DFT results

- hydroxylated monoclinic ZrO2(-111), with 4.5 bridging OH per nm², carrying the product of O-H* + Ru(tmm)(CO)3 → O-Ru(CO)3(tmm·H)*, reaction Ru(CO)3(tmm·H)* + H2 → RuH(CO)3(tmm·H)* + H* (with that H on an atom that held the fragment), supercell area of 1.33 nm²: r²SCAN+rVV10 (remark: the reference surface relaxed to a lower form; the surface rearranged as it relaxed) length of the new H-O bond in the product 0.97 Å, length of the new Ru-H bond in the product 1.63 Å
- amorphous InGaZnO4 with 6.9 OH per nm², surface Ga atom (bonded to 4 O, and to Cl of the adsorbate; 2.0 Å below the adsorbate-free surface's top heavy atom) beside intact adsorbed AlCl3, coverage 0.86 per nm²: HSE06 ΔSCF on r²SCAN+rVV10 geometries (remark: its lab check passed, but had no case like this; one small patch, and a learned potential made the glass; the surface is metastable, as it has a lower form; its calibration, in a metal, may not carry over; a bond of the surface opens) BE(Ga 2p3/2) relative to E_vac of the surface prior to adsorption (single-line experimental calibration) 1122.91 eV
- zinc-blende GaSb, interstitial molybdenum: r²SCAN+rVV10 with HSE06 band edges (remark: an unsure finite-size correction; a lower state may be missing; spin-orbit coupling matters here, and is left out; less sure for a partly filled d or f shell; a charge may not be stable) double donor level (+1/+2) above E_v 0.07 eV, double donor level (+1/+2) below E_c 0.81 eV
- non-crystalline In-Ga oxide of metal composition In:Ga = 2:1, In atom (bonded to 5 O; 3.72 Å from the defect) at interstitial H (charge -1; as H on metal; nearest metals In at 1.8 Å, In at 2.2 Å, In at 2.5 Å, In at 3.0 Å and In at 3.2 Å): r2SCAN (remark: such values missed their lab check, which had only other elements; a learned potential made the glass; usually not the lowest form at this charge; includes a lasting rearrangement of the glass) C_Q(¹¹⁵In) -210 MHz, EFG asymmetry parameter η 0.69
- reaction of H3O⁺(aq) with the SiGe model cluster Si(GeH3)(OH)2-GeH3 that hydrolyzes the Si–Ge bond, reactants plus 3 explicit H2O, etchant conc. 1 M, direct non-adduct route: LC-ωPBE-D3(BJ)/SMD//B3LYP-D4 (remark: this method missed its lab check; in ωB97M-V/SMD it lies below a neighboring minimum, so is no barrier from that side; probably too high, as the hydronium must stay beside the bond) TS2 free energy vs. free reactants (2 H transfers, 25 °C) 115.9 kJ/mol
- Mo (space group Im-3m), Mo divacancy: PBEsol (remark: the same calculation in r2SCAN missed its lab check on diffusion in compounds, but not in pure metals) barrier height for migration 1.22 eV, total diffusion activation energy (formation + migration) 7.19 eV
- antipolar Pbca ZrO2 co-doped with 3.12% Y and 3.12% Sc on the cation sublattice and charge-compensated by 1.56% vacancies on the O sublattice, 0 GPa, Zr30YScO63 quasirandom supercell, single configuration: HSE06 on r²SCAN+rVV10 geometries (remark: not checked against measurements) energy relative to the polar o-phase (Pca2_1) -3.5 meV per formula unit
- zinc blende GaN with Ca on 8.33% of the cation sites and Si on 8.33% of the cation sites, stress-free, one quasi-random Ga40Ca4Si4N48 cell: r²SCAN+rVV10 (remark: not checked against measurements) a-axis lattice parameter 4.519 Å
- (001)-oriented twin boundary within monoclinic HfO2: r2SCAN (remark: from thin grains and few k-points, so it can be tenths of an eV off; may depend on the cell's size) highest occupied state energy referenced to the bulk valence-band maximum -0.07 eV, lowest empty level relative to the bottom of the bulk conduction band 0.14 eV
- the gas-phase dissociative ionization e⁻ + RuCpMe → RuMe⁺ + Cp + 2 e⁻: ωB97M-V//ωB97X-D3(BJ) (remark: not checked against measurements; a ground state's spin is unsure) thermodynamic energy threshold E_thr at 0 K 11.36 eV
- non-crystalline In-Zn oxide of metal composition In:Zn = 1:5, O atom (bonded to 3 Zn; to 4 Zn without the defect; 1.54 Å from the defect) at interstitial H (charge +1; as a hydroxyl; nearest metals Zn at 2.4 Å, Zn at 2.4 Å, Zn at 2.4 Å, Zn at 2.5 Å and Zn at 2.5 Å): HSE06 on r²SCAN geometries (remark: such values missed their lab check; a learned potential made the glass) C_Q (e²qQ/h) of ¹⁷O -2.52 MHz
- intermediate in the gas-phase exchange of ligands between Hf(CH3O)4 and BH3 to give HfH(CH3O)3 and BH2OCH3, singlet, with both the reactant and the product bonds: PBE0-D3(BJ)//ωB97X-D3(BJ) (remark: not checked against measurements) 298 K enthalpy referenced to the isolated reactants -140.9 kJ/mol